According to r2SCAN meta-GGA, a neutral Sn vacancy (next to 3 Ge and 1 Sn) in Sn3GeSi8 [P3m1] (48-atom cell) has an average nearest-neighbor outward relaxation at the defect site of -0.528 Å and a maximum displacement of a host atom from its unrelaxed position of 0.568 Å.
According to r2SCAN meta-GGA, a neutral Cu antisite on the La site (Cu_La) in Al₇Cu₂La₂Ca [C2/m, No. 12] (36-atom supercell) has an average nearest-neighbor outward relaxation at the defect site of -0.036 Å and a maximum displacement of a host atom from its unrelaxed position of 0.227 Å.
At the r2SCAN meta-GGA level, a neutral As vacancy defect (Vac_As) (site 2 of 3) in ordered InP₀.₂₅As₀.₇₅ [Pmn2₁, No. 31] (32-atom supercell) shows an average nearest-neighbor outward relaxation at the defect site of -0.299 Å and a maximum displacement of a host atom from its unrelaxed position of 0.499 Å.
According to r2SCAN meta-GGA, a neutral Zn vacancy defect (Vac_Zn) (site 4 of 4) in Zn₈CuHf₃ [Cm, No. 8] (36-atom supercell) has an average nearest-neighbor outward relaxation at the defect site of -0.096 Å and a maximum displacement of a host atom from its unrelaxed position of 0.211 Å.
At the DFT (PBEsol) level, a neutral Sn antisite on the vanadium site (Sn_V) in Sn₂NiFeV₂ [I4̄2d, No. 122] (24-atom supercell) shows an average nearest-neighbor outward relaxation at the defect site of 0.059 Å and a maximum displacement of a host atom from its unrelaxed position of 0.104 Å.
At the HSE06 hybrid DFT level, a neutral In-on-Nb antisite in InNbO4 [Pnc2] (24-atom cell) shows an average nearest-neighbor outward relaxation at the defect site of 0.197 Å and a maximum displacement of a host atom from its unrelaxed position of 0.243 Å.
According to r2SCAN meta-GGA, a neutral Al vacancy defect (Vac_Al) (next to 6 Al and 6 Ti) in Al₂TaTi₃N₂ [P3m1, No. 156] (32-atom supercell) has an average nearest-neighbor outward relaxation at the defect site of -0.008 Å and a maximum displacement of a host atom from its unrelaxed position of 0.063 Å.
According to r2SCAN meta-GGA, a neutral F vacancy in Rb2CrF6 [Fm-3m] (36-atom cell) has an average nearest-neighbor outward relaxation at the defect site of 0.015 Å and a maximum displacement of a host atom from its unrelaxed position of 0.228 Å.
According to r2SCAN meta-GGA, a neutral Ge vacancy in La2GeMoO8 [I-4] (48-atom cell) has an average nearest-neighbor outward relaxation at the defect site of 0.380 Å and a maximum displacement of a host atom from its unrelaxed position of 0.588 Å.
At the r2SCAN meta-GGA level, a neutral Ag vacancy defect (Vac_Ag) (site 2 of 3) in Sn₃InAg₄Ba₂ [P4̄m2, No. 115] (30-atom supercell) shows an average nearest-neighbor outward relaxation at the defect site of -0.046 Å and a maximum displacement of a host atom from its unrelaxed position of 0.143 Å.
At the DFT (PBEsol) level, a neutral In vacancy defect (Vac_In) in InPtF₆ [P1̄, No. 2] (32-atom supercell) shows an average nearest-neighbor outward relaxation at the defect site of 0.346 Å and a maximum displacement of a host atom from its unrelaxed position of 1.020 Å.
At the r2SCAN meta-GGA level, a neutral P vacancy defect (Vac_P) in Pd₅CrP [P4/mmm, No. 123] (28-atom supercell) shows an average nearest-neighbor outward relaxation at the defect site of -0.010 Å and a maximum displacement of a host atom from its unrelaxed position of 0.030 Å.